DFT results

PBE gives rhombohedral Y2Ni3SbCl in R3m an energy of formation of -0.5 eV per atom. PBEsol predicts that tetragonal SiS2 in I-42d has a static permittivity of 8.